DFT results

| Compound | Symmetry | System | Functional | Remark | Formation energy from the elements [eV atom⁻¹] | lab value |
|---|---|---|---|---|---|---|
| Al<sub>2</sub>Ni<sub>3</sub>Co | P4mm | - | MACE-MPA-0 (machine-learned potential) | - | -0.38 | - |
| Al<sub>2</sub>Co<sub>4</sub>RuCr | R-3m | - | optB88-vdW | doubtful: it includes the strain energy of another functional's geometry | -0.19 | - |
| AuRhMn | P4/nmm | - | r²SCAN | - | -0.23 | - |
| Ni<sub>3</sub>Co<sub>3</sub>IrMo | P-4m2 | - | DFT-LDA | doubtful | 0.01 | - |
| CdSeO4 | Cmcm | - | HSE | - | -0.90 | CdSeO4 (phase not stated): formation enthalpy -151.3 kcal/mol (298 K) |
| Zr<sub>5</sub>RuN<sub>5</sub> | C2/m | - | PET-OMAD-S (machine-learned potential) | - | -1.35 | - |
| Hf3PtCu2Zn3 | P-62m | - | GGA-PBEsol | - | -0.39 | - |
| Ti<sub>3</sub>GeO | Cmcm | - | r²SCAN | - | -1.56 | - |
| TiZr<sub>4</sub>C<sub>4</sub> | I4/m | - | r2SCAN+SOC | doubtful: it includes the strain energy of another functional's geometry | -0.95 | - |
| ZrScNO<sub>2</sub> | I2<sub>1</sub>2<sub>1</sub>2<sub>1</sub> | - | r²SCAN | doubtful: two programs disagree under PBEsol | -2.97 | - |
| Ni<sub>5</sub>CrNa<sub>6</sub>O<sub>12</sub> | P-1 | - | PBE+U | - | -1.50 | - |
| InCaBr<sub>3</sub> | R3m | - | RPA@r2SCAN | - | -1.75 | - |
| Ga5As2P3 | I-4m2 | - | r²SCAN | - | -0.49 | - |
| MgLaPt2Al2 | P-3m1 | - | PET-MAD-S 1.6 (machine-learned potential) | - | -1.03 | - |
| Th<sub>4</sub>N<sub>2</sub>As<sub>2</sub>SO | C222 | - | r²SCAN | - | -2.01 | - |
| Ir<sub>6</sub>Ru<sub>2</sub>Cr | C2/m | - | HSE | - | 0.08 | - |
| Co<sub>4</sub>RuW | F-43m | - | r²SCAN | doubtful | 0.04 | - |
| C<sub>18</sub>H<sub>12</sub>As<sub>4</sub> | P-1 | - | r2SCAN+D4+SOC | doubtful: it includes the strain energy of another functional's geometry | 0.21 | - |
| IrSF | P3m1 | - | RPA@r2SCAN | - | -0.84 | - |
| PtSnSSe<sub>3</sub> | Cm | - | DFT-LDA | doubtful: it includes the strain energy of another functional's geometry | -0.42 | - |
| Al<sub>4</sub>B<sub>3</sub>Sb<sub>7</sub> | Imm2 | - | WC | doubtful: it includes the strain energy of another functional's geometry | 0.19 | - |
| Sn<sub>2</sub>GeSiO<sub>8</sub> | I-4 | - | MS2 | doubtful: it includes the strain energy of another functional's geometry | -2.02 | - |
| MoTiSe<sub>4</sub> | Cm | - | rVV10 | - | -0.72 | - |
| W<sub>5</sub>Ta<sub>4</sub>Ti | P4/mmm | - | r²SCAN | - | -0.05 | - |
| Bi<sub>2</sub>Ba<sub>3</sub>C<sub>7</sub> | I4/mmm | - | r²SCAN | - | 1.98 | - |
| Zn<sub>3</sub>CdSe<sub>3</sub>Te | Imm2 | - | GGA-PBEsol | - | -0.55 | - |
| CdRuBa<sub>2</sub>O<sub>6</sub> | Fm-3m | - | GGA-PBEsol | - | -1.84 | - |
| CuSiAsS | R3m | - | HSE | - | -0.38 | - |
| ScCa<sub>2</sub>SbO<sub>6</sub> | P4/mmm | - | r²SCAN | - | -2.81 | - |
| Lu<sub>2</sub>CN<sub>2</sub>O<sub>2</sub> | P6<sub>3</sub>/mmc | - | GGA-PBEsol | - | -2.22 | - |
| NbMoWPt2Si6 | P1 | P1 order with 100% unlike pairs | GGA-PBEsol | - | -0.39 | - |
| SnAlV<sub>6</sub> | Pm-3 | - | RPA@PBEsol | doubtful: it includes the strain energy of another functional's geometry | -0.14 | - |